Calculated properties

CsRbO (R-3m) by DFT-r2SCAN → formation enthalpy -1.07 eV per atom
TlBiTe2 (R-3m) by HSEsol → theoretical direct band gap 0.57 eV, D_calc 8.19 g/cc, energy above the lowest-energy combination of other phases -38 meV/atom; vs observed: density = 8.06 g/cm³
Fe3Pd2Pt (Pmmm) by DFT-r2SCAN → D_calc 11.56 g/cc, energy above the lowest-energy combination of other phases 52 meV/atom, cohesive energy (E_coh) 4.80 eV per atom, electronic DOS g(EF) 0.73 per eV per atom
LaAcN3 (I213) by DFT-r2SCAN → net magnetic moment μ 0.00 μB per atom
Ti2Ta (P6/mmm) by DFT-r2SCAN → compression modulus 137 GPa
(SOCl2)(POCl3) (P1) by r2SCAN+D4 → net magnetic moment μ 0.00 μB per atom
MnOsP (P-6) by DFT-r2SCAN → maximum magnetic moment on an individual atom 3.61 Bohr magnetons, spontaneous magnetization 0.00 T, absolute spin polarisation at the Fermi level 0.0 %, E(lowest non-FM order) − E(FM) -28 meV per magnetic atom
CsTiF4 (P4/mmm) by r2SCAN+rVV10 → theoretical bandgap energy 1.02 eV
BaY2MnS5 (I4/mcm) by DFT-r2SCAN → D_calc 4.33 g/cc, energy above the lowest-energy combination of other phases 78 meV/atom, cohesive energy (E_coh) 5.25 eV per atom
Na3PaSe4 (P2/c) by r2SCAN+rVV10 → net magnetic moment μ 0.00 μB per atom
PuCoAl (P-62m) by DFT-r2SCAN → formation enthalpy -0.30 eV per atom
GdPtSb (F-43m) by DFT-r2SCAN → formation enthalpy -1.30 eV per atom
zincblende AgBr by r2SCAN+rVV10 → D_calc 5.25 g/cc, cohesive energy (E_coh) 2.68 eV per atom; vs observed: AgBr (Fm-3m): density = 6.47 g/cm³ (single crystal, 293 K), cohesive energy = 2.55 eV per atom
Tb2Au2Sn (P4/mbm) by DFT-PBE → formation enthalpy -0.86 eV per atom
Mn2PtGa (I4/mmm) by DFT-r2SCAN → atomic volume 14.6 Å³ per atom
EuOs2Si2 (I4/mmm) by DFT-r2SCAN → compression modulus 131 GPa
ScMn2 (Cmcm) by DFT-r2SCAN → formation enthalpy -0.13 eV per atom
KCu2F6 (I4_1md) by DFT-r2SCAN → formation enthalpy -2.09 eV per atom
ordered Ga0.5Al0.5Te (P-6m2) by r2SCAN+D4 → formation enthalpy -0.43 eV per atom
Na2CaFe2O5 (C2) by r2SCAN+U → net magnetic moment μ 0.00 μB per atom
SrEu4O5 (I4/m) by DFT-r2SCAN → theoretical bandgap energy 0.00 eV
YPd3Si2 (Imma) by DFT-r2SCAN → atomic volume 16.6 Å³ per atom
MgAu3 (I4/mmm) by DFT-r2SCAN → formation enthalpy -0.40 eV per atom
defect chalcopyrite ZnGa2S4 by DFT-r2SCAN → effective electron mass mn* in the direction of lowest mass 0.25 m_e, effective electron mass mn* in the direction of largest mass 0.29 m_e, DOS effective mass of electrons mde 0.25 m_e, CB to CB+1 separation ΔE at the CBM k-point 0.75 eV, minimum CB to CB+1 separation ΔE_min around the CBM 0.70 eV, lowest hole effective mass in any crystal direction 1.00 m_e